Computed values

| compound | symmetry | theory | remark | formation enthalpy [eV atom⁻¹] |
|---|---|---|---|---|
| LaSbN2Br2 | Pmm2 | LDA | doubtful: it includes the strain energy of another functional's geometry | -0.76 |